First-principles data

With PET-OMat-S (machine-learned potential), we obtain for a Sn substitutional on As (5-fold site) in orthorhombic Pd4La2As3Te [C222] (1 in 9) a ΔE_sub of 0.36 eV.